{"formula": "CH3CHCH2 adsorbed on Mo(111)", "xc": "rev-vdW-DF2", "shortest bond from adsorbate C to surface Mo [Å]": 2.29, "shortest bond from adsorbate H to surface Mo [Å]": 2.14, "longest C-H bond length within the adsorbate [Å]": 1.14, "longest C-C bond length within the adsorbate [Å]": 1.52}